DFT results

We ran DFT (PBE) on the (11-20) surface of MgZrO$_{3}$ (magnesium zirconate) [R3c] (5.3 Å slab) and found that its ionization energy is 6.26 eV. We ran r2SCAN meta-GGA on a substitutional vanadium impurity at the Mo site (site 1 of 3) in Mo$_{5}$B$_{6}$ (molybdenum boride) [Cmmm] (with 10% vanadium) and found that its lattice constant a is 3.066 Å, its lattice constant b is 22.24 Å, its lattice constant c is 3.142 Å, its mean distance from the doped site to its 7 nearest neighbours is 2.315 Å and its change in volume per atom is -1.137 %. When a Sn$_\text{i}$[0] center in ordered Sn$_{0.2}$Ge$_{0.8}$Se$_{0.2}$Te$_{0.8}$ [Cm] (cell size N$_{atoms}$ = 30) is calculated with rVV10, the calculated gap between filled and empty levels is 0.077 eV. When a neutral Ti vacancy in TiMoS2Te2 [P3m1] (24-atom cell) is calculated with rev-vdW-DF2, the density of states within about 0.4 eV of the Fermi level is 0.263 states/eV per atom. We ran DFT-LDA on the (001) surface of Pd (palladium) (7.8 Å slab) and found that its density of states within about 0.2 eV of the Fermi level is 2.190 states/eV per atom. We ran r2SCAN meta-GGA on the (11-20) surface of KO$_{3}$Br [R3m] (18.1 Å slab) (remark: doubtful: it includes the strain energy of another functional's geometry) and found that its surface energy is 0.19 J/m². When a Hf$_\text{La}$ center in LaN$_{3}$O$_{6}$ [R3m] (1 in every 5 substituted) is calculated with DFT (PBEsol) (remark: doubtful), the substitution energy is 2.80 eV. When Pt$_{6}$Ag$_{5}$Au intermetallic [I4/mmm] is calculated with EAM (force field), the bulk modulus is 158 GPa.